Stillinger-Weber (force field) gives Cd$_5$HgS$_5$Se [P3m1, no. 156] a volume of 25 Å³ per atom.

PBEsol predicts that ZrHfGa$_6$ [P4/mmm, no. 123] has a volume of 17 Å³ per atom.

PBEsol+D3(BJ)-ATM+SOC gives BaMgOPo [P63mc] (+3% biaxial strain in the (0001) plane) a volume of 28 Å³ per atom.

r2SCAN predicts that Pd$_3$Cu [P6$_3$/mmc, no. 194] has a volume of 14 Å³ per atom.